Calculated properties

## InB4Sb5 (space group Cm, No. 8)
r2SCAN meta-GGA results
a: 6.724 Å
b-axis length: 19.64 Å
cell parameter along the c axis: 3.835 Å

## Y8Sb3Te4 (space group C2/m, No. 12), Nb_Sb (site 1 of 2), substitution level 1/6
r2SCAN meta-GGA results
a: 12.17 Å
b-axis length: 12.27 Å
cell parameter along the c axis: 8.680 Å
average distance from the dopant site to its 6 nearest neighbors: 3.023 Å
ΔV_atom/V_atom: -0.805 %

## Ag3GeS4 (space group I-42m), Se substituting for S, 1 in 16
r2SCAN meta-GGA results
a: 5.671 Å
cell parameter along the c axis: 11.22 Å
average distance from the dopant site to its 4 nearest neighbors: 2.562 Å
ΔV_atom/V_atom: 0.866 %

## Th3As4 (space group I-43d, No. 220), Y_Th, substitution level 1/12
r2SCAN meta-GGA results
a: 8.884 Å
average distance from the dopant site to its 8 nearest neighbors: 3.072 Å
ΔV_atom/V_atom: -0.703 %

## CaPt4Au8 (space group C2/m, No. 12)
r2SCAN meta-GGA results
a: 10.81 Å
b-axis length: 9.234 Å
cell parameter along the c axis: 5.616 Å

## Mg2Zn5S7 (space group R3m, No. 160), Li_Mg (site 2 of 2), substitution level 1/6
r2SCAN meta-GGA results
a: 3.839 Å
cell parameter along the c axis: 66.75 Å
average distance from the dopant site to its 4 nearest neighbors: 2.384 Å
ΔV_atom/V_atom: -0.699 %

## RbKAuSb (space group Amm2, No. 38)
r2SCAN meta-GGA results
a: 6.777 Å
b-axis length: 10.76 Å
cell parameter along the c axis: 7.921 Å

## B20 CoSi (space group P213), Mn substituting for Si, 1 in 16
r2SCAN meta-GGA results
a: 4.406 Å
average distance from the dopant site to its 13 nearest neighbors: 2.562 Å
ΔV_atom/V_atom: 1.599 %

## Ir2Ni4In2C (space group P4/mmm, No. 123)
r2SCAN meta-GGA results
a: 3.950 Å
cell parameter along the c axis: 7.411 Å

## scandium sesquisulfide (Sc2S3) (space group Fddd, No. 70)
HSE06 hybrid DFT results
a: 7.419 Å
b-axis length: 10.41 Å
cell parameter along the c axis: 22.09 Å

## CsAuZnTe2 (space group C2/m, No. 12), Ga_Zn, substitution level 1/6
r2SCAN meta-GGA results
a: 6.741 Å
b-axis length: 14.55 Å
cell parameter along the c axis: 7.205 Å
average distance from the dopant site to its 4 nearest neighbors: 2.774 Å
ΔV_atom/V_atom: 0.558 %

## L12 FePd3 (space group Pm-3m, No. 221), Pt_Fe, substitution level 1/8
r2SCAN meta-GGA results
a: 3.868 Å
average distance from the dopant site to its 12 nearest neighbors: 2.772 Å
ΔV_atom/V_atom: 0.537 %

## Ag2ZnSiTe4 (space group I-4, No. 82), I_Te, substitution level 1/20
r2SCAN meta-GGA results
a: 6.342 Å
cell parameter along the c axis: 12.03 Å
average distance from the dopant site to its 4 nearest neighbors: 2.921 Å
ΔV_atom/V_atom: 1.186 %

## rock-salt ZrN (space group Fm-3m), C substituting for N, 1 in 16
r2SCAN meta-GGA results
a: 4.596 Å
average distance from the dopant site to its 6 nearest neighbors: 2.281 Å
ΔV_atom/V_atom: 0.513 %

## TlInBr3 (space group R3, No. 146), Cd_In (site 2 of 2), substitution level 1/6
r2SCAN meta-GGA results
a: 7.865 Å
cell parameter along the c axis: 19.91 Å
average distance from the dopant site to its 6 nearest neighbors: 2.794 Å
ΔV_atom/V_atom: -3.013 %

## Cr3Ni (space group Pm-3n, No. 223), Au_Ni, substitution level 1/8
r2SCAN meta-GGA results
a: 4.491 Å
average distance from the dopant site to its 12 nearest neighbors: 2.610 Å
ΔV_atom/V_atom: 2.185 %